Simulation summary

* tetragonal MoAl4 (I4/m, tetragonal), constrained to the CoAl4 lattice: PBEsol DOS near EF (about ±0.2 eV) 0.611 states/eV per atom
* monoclinic ordered In0.5Al0.25Ga0.25As0.5Sb0.5 (Pm, monoclinic), -1.5% isotropic strain within the (001) plane: LDA mean atomic volume 27.2 Å³/atom
* monoclinic NaTlSeS2 (Cc, monoclinic): HSE06 (remark: doubtful: it includes the strain energy of another functional's geometry) enthalpy of mixing ΔH_mix from the Cm end members NaTlS3 and NaTlSe3 5.209 meV/atom
* hexagonal TiWPt6 (P-6m2, hexagonal): HSE06 mean atomic volume 15.0 Å³/atom
* hexagonal Ti2CuAg3 (P-6m2, hexagonal), -0.75% isotropic strain within the (11-20) plane: vdW-DF-cx mean atomic volume 15.5 Å³/atom
* orthorhombic Te3SeO8 (Ama2, orthorhombic): MACE-MPA-0+D3(BJ) (machine-learned potential) (remark: doubtful: the cell and its end members may not have kept one structure) enthalpy of mixing ΔH_mix from the P42/mbc end members SeO2 and TeO2 1.929 meV/atom
* monoclinic MgZn2Sb2 (C2/m, monoclinic): r2SCAN theoretical VBM–CBM gap 0.00 eV
* monoclinic Zn2HgSe2Te (Cm, monoclinic): PET-MAD-S 1.6 (machine-learned potential) lowest optical-branch frequency at the BZ center (negative for an imaginary mode) 26.61 1/cm
* trigonal CsMgSbCl6 (P312, trigonal): HSE06 theoretical Eg (direct) 4.428 eV
* orthorhombic ordered Ga0.8Al0.2P0.8Sb0.2 (Imm2, orthorhombic), -2% isotropic strain within the (001) plane: B1WC theoretical Eg (direct) 1.487 eV
* orthorhombic NiSbO2 (C2221, orthorhombic): PBEsol lowest optical-branch frequency at the BZ center (negative for an imaginary mode) 71.69 1/cm
* tetragonal K2InH5 (P4/mmm, tetragonal): SevenNet-0 (machine-learned potential) E_form -0.11 eV atom⁻¹
* hexagonal Au2B (P63/mmc, hexagonal): PBEsol out-of-plane (c-axis) ρλ product 8.534 10⁻¹⁶ Ω m²
* B2 cobalt aluminide (Pm-3m, cubic), +1% isotropic strain within the (111) plane: MS-PBEl theoretical VBM–CBM gap 0.00 eV; vs experimental value: unstrained CoAl (Pm-3m): band gap = 0 eV (metallic, no gap)
* rhombohedral NiCu2In4 (R-3m, rhombohedral), ε_biax = +3% in the (0001) plane, all other strains zero: PBEsol DOS near EF (about ±0.2 eV) 0.451 states/eV per atom, E(ε) − E(0) 17.14 meV/atom, half-trace of the in-plane stress tensor (compression negative) 4.527 GPa
* HfTiCu (I4mm): r2SCAN lowest optical-branch frequency at the BZ center (negative for an imaginary mode) 138.9 1/cm
* trigonal ZrWS2Te2 (P3m1, trigonal), 4 GPa: r²SCAN+rVV10 unit-cell parameter a 3.472 Å, lattice parameter c 12.67 Å, mass density 7.459 g/cc, mean nearest-neighbour distance 2.580 Å, distance from sulfur to the closest atom in its first coordination shell 2.450 Å, d_max from S to its first coordination shell 2.488 Å
* Ir3PtSn8 (Pm-3m): r²SCAN+SOC E_form -0.34 eV atom⁻¹
* rhombohedral bismuth ferrite: PBEsol0 theoretical VBM–CBM gap 4.18 eV
* cubic ordered Ta0.5Nb0.5Mo (Fm-3m, cubic): rMS-RPBEl E_form -0.16 eV atom⁻¹
* hexagonal MnAuGa (P63/mmc, hexagonal): rev-vdW-DF2+SOC magnetization M 1.14 Bohr magnetons per atom
* rhombohedral MnPtF6 (R-3, rhombohedral), +3% [11-20] uniaxial strain: PET-OMat-S (machine-learned potential) maximum phonon frequency at Γ (simulation cell) 605.1 1/cm, E(ε) − E(0) 0.995 meV/atom, uniaxial stress σ (positive in tension) 0.742 GPa
* tetragonal MgSc2Au (P4/mmm, tetragonal): PBEsol mass density 6.345 g/cc, mean nearest-neighbour distance 2.950 Å, unit-cell parameter a 3.469 Å, lattice parameter c 6.766 Å, Au-site bond length averaged over the 8 nearest neighbours 2.918 Å
* orthorhombic ordered LiNi2As0.5P1.5 (Amm2, orthorhombic): LDA (remark: doubtful: it includes the strain energy of another functional's geometry) E_form -0.61 eV atom⁻¹